Calculated properties

Within hybrid DFT (HSE06), C_O with added H near the a-HfO2/a-InGa3Zn2O8 interface (1.9 Å into the a-InGa3Zn2O8 from interface 1) (remark: one site in one model; this method missed its lab check) is found to have an isotropic hyperfine constant a_iso for C-13 on the atom carrying the most spin, charge state 0 of 111.5 MHz.

carbon interstitial near the interface of nitrided SiO2 on polar 4H-SiC surfaces (0.6 Å into the amorphous SiO2 from interface 2, the C face, (000-1), of 4H-SiC against nitrided SiO2, bonded to 1 C + 1 O at charge +2, bonded to 1 C + 1 O + 1 Si at charge -2) was studied in hybrid DFT (HSE06) (remark: one site in one model; the defect moves or rebonds away from this site; this method missed its lab check), where its isotropic hyperfine constant a_iso for C-13 on the atom carrying the most spin, charge state -1 equals 93.3 MHz.

Within hybrid DFT (HSE06), a Si vacancy near the interface of Al2O3 on 4H-SiC(0001) (3.3 Å into the 4H-SiC from interface 1, the Si face, (0001), of 4H-SiC against Al2O3, at a site bonded to 4 C) (remark: one site in one model; the defect moves or rebonds away from this site; this method missed its lab check) is found to have an isotropic hyperfine constant a_iso for C-13 on the atom carrying the most spin, charge state 0 of 61.6 MHz.

C_O with added H near the a-Al2O3/a-InGaZnO4 interface (0.1 Å into the a-InGaZnO4 from interface 2) was studied in hybrid DFT (HSE06) (remark: one site in one model; its depth differs with its charge; this method missed its lab check), where its isotropic hyperfine constant a_iso for C-13 on the atom carrying the most spin, charge state +4 equals 56.0 MHz.

Within hybrid DFT (HSE06), C_O with added H near the a-HfO2/a-InGaZnO4 interface (6.7 Å into the a-InGaZnO4 from interface 1) (remark: one site in one model; this method missed its lab check) is found to have an isotropic hyperfine constant a_iso for C-13 on the atom carrying the most spin, charge state 0 of 54.0 MHz.